{"formula": "P2O5-SiO2 glass with an atomic ratio Si:P of 8:1 (model composition Si32P4O74)", "case": "reaction P-O + H2S → P-SH + H-O of one molecule with one P-O bond, at one 1.58 Å bond picked for a low transition state, with the attacked P bonded to 4 O, and the leaving O to 1 P and 1 Si at an angle of 143° to the bond", "xc": "PBE0-D3(BJ) on r2SCAN+rVV10 geometries", "remark": "the glass is a bond-switching model", "calculated supercell bandgap at the Γ point prior to insertion of the molecule [eV]": 7.79, "calculated zone-centre energy gap of the cell before the neighbouring molecule reacts [eV]": 6.43, "calculated band gap E_g of the simulation cell (Γ point, product) [eV]": 6.81}
{"formula": "WO3 in non-crystalline form", "case": "reaction W-O + HCl → W-Cl + H-O of one molecule with one W-O bond, at one 1.76 Å bond picked for a low product, with the attacked W bonded to 5 O, and the leaving O to 2 W at an angle of 126° to the bond", "xc": "PBE0-D3(BJ) on r2SCAN+rVV10 geometries", "remark": "a learned potential made the glass; its cells are open ones, with large voids; the molecule splits at another bond first", "calculated band gap E_g of the simulation cell (Γ point, product) [eV]": 4.18}
{"formula": "InGaZnO4 in non-crystalline form", "case": "reaction Ga-O + NH3 → Ga-NH2 + H-O of one molecule with one Ga-O bond, at one 1.84 Å bond picked as typical, with the attacked Ga bonded to 4 O, and the leaving O to 2 Ga and 1 Zn at angles of 115° and 122° to the bond", "xc": "PBE0-D3(BJ) on r2SCAN+rVV10 geometries", "remark": "a learned potential made the glass", "calculated supercell bandgap at the Γ point prior to insertion of the molecule [eV]": 3.34, "calculated zone-centre energy gap of the cell before the neighbouring molecule reacts [eV]": 3.40}
{"formula": "La2Si2O7 in non-crystalline form", "case": "reaction La-O + HCl → La-Cl + H-O of one molecule with one La-O bond, at one 2.64 Å bond picked as typical, with the attacked La bonded to 8 O, and the leaving O to 1 Si and 3 La at angles of 94°, 98° and 113° to the bond", "xc": "PBE0-D3(BJ) on r2SCAN+rVV10 geometries", "remark": "a learned potential made the glass", "calculated supercell bandgap at the Γ point prior to insertion of the molecule [eV]": 6.96}
{"formula": "Ga2O3 in non-crystalline form", "case": "reaction Ga-O + NH3 → Ga-NH2 + H-O of one molecule with one Ga-O bond, at one 1.78 Å bond picked for a low transition state, with the attacked Ga bonded to 4 O, and the leaving O to 2 Ga at an angle of 140° to the bond", "xc": "PBE0-D3(BJ) on r2SCAN+rVV10 geometries", "remark": "a learned potential made the glass; the attacked bond doesn't fully break", "calculated zone-center band gap of the transition-state supercell [eV]": 4.42, "calculated band gap E_g of the simulation cell (Γ point, product) [eV]": 4.48}
{"formula": "amorphous Sc2O3", "case": "reaction Sc-O + HF → Sc-F + H-O of one molecule with one Sc-O bond, at one 2.45 Å bond picked as typical, with the attacked Sc bonded to 7 O, and the leaving O to 5 Sc at angles of 89°, 89°, 92° and 155° to the bond", "xc": "r2SCAN+rVV10", "remark": "a learned potential made the glass", "calculated supercell bandgap at the Γ point prior to insertion of the molecule [eV]": 3.95}
{"formula": "Si-rich hydrogenated amorphous silicon nitride (a-SiN:H, 13 at.% H, Si52N56H16 supercell)", "case": "reaction Si-H + HCl → Si-Cl + H2 of one molecule with one Si-H bond, at one 1.48 Å bond picked as typical, with the attacked Si bonded to 1 H, 2 N and 1 Si, and the leaving H to 1 Si", "xc": "PBE0-D3(BJ) on r2SCAN+rVV10 geometries", "remark": "the glass is a bond-switching model; the highest of 2 saddles; a higher saddle may lie on the way", "calculated zone-center band gap of the transition-state supercell [eV]": 3.69}
{"formula": "GeSe in non-crystalline form", "case": "reaction Ge-Ge + HCl → Ge-Cl + H-Ge of one molecule with one Ge-Ge bond, at one 2.52 Å bond picked as typical, with the attacked Ge bonded to 4 Ge, and the leaving Ge to 2 Se and 2 Ge at angles of 85°, 114° and 120° to the bond", "xc": "PBE0-D3(BJ) on r2SCAN+rVV10 geometries", "remark": "a learned potential made the glass", "calculated supercell bandgap at the Γ point prior to insertion of the molecule [eV]": 1.97, "calculated zone-centre energy gap of the cell before the neighbouring molecule reacts [eV]": 1.95, "calculated zone-center band gap of the transition-state supercell [eV]": 1.74, "calculated band gap E_g of the simulation cell (Γ point, product) [eV]": 1.92}
{"formula": "a-SiO_x with x = 1.5 (simulation cell: Si44O66)", "case": "reaction Si-O + NH3 → Si-NH2 + H-O of one molecule with one Si-O bond, at one 1.63 Å bond picked for a low transition state, with the attacked Si bonded to 3 O and 1 Si, and the leaving O to 2 Si at an angle of 157° to the bond", "xc": "PBE0-D3(BJ) on r2SCAN+rVV10 geometries", "remark": "the glass is a bond-switching model; the highest of 2 saddles; a higher saddle may lie on the way", "calculated zone-center band gap of the transition-state supercell [eV]": 4.56}
{"formula": "a-SiCN:H (21 at.% H, Si46N32C26H28)", "case": "reaction Si-H + HBr → Si-Br + H2 of one molecule with one Si-H bond, at one 1.49 Å bond picked for a low transition state, with the attacked Si bonded to H at 1.49, N at 1.77, C at 2.01 and C at 2.08 Å, and the leaving H to 1 Si", "xc": "PBE0-D3(BJ) on r2SCAN+rVV10 geometries", "remark": "the glass is a bond-switching model; this glass's gap and easiest reactions may be those of defects", "calculated supercell bandgap at the Γ point prior to insertion of the molecule [eV]": 3.19}
{"formula": "amorphous In2O3", "case": "reaction In-O + H2 → In-H + H-O of one molecule with one In-O bond, at one 2.13 Å bond picked for a low transition state, with the attacked In bonded to 5 O, and the leaving O to 4 In at angles of 102°, 112° and 141° to the bond", "xc": "PBE0-D3(BJ) on r2SCAN+rVV10 geometries", "remark": "a learned potential made the glass; reducing the cations instead may be far more favourable", "calculated zone-center band gap of the transition-state supercell [eV]": 2.81, "calculated band gap E_g of the simulation cell (Γ point, product) [eV]": 2.03}
{"formula": "amorphous As2Se3", "case": "reaction As-As + HF → As-F + H-As of one molecule with one As-As bond, at one 2.51 Å bond picked as typical, with the attacked As bonded to 2 Se and 1 As, and the leaving As to 2 Se and 1 As at angles of 94° and 101° to the bond", "xc": "PBE0-D3(BJ) on r2SCAN+rVV10 geometries", "remark": "a learned potential made the glass; the highest of 3 saddles; a higher saddle may lie on the way", "calculated zone-center band gap of the transition-state supercell [eV]": 2.47}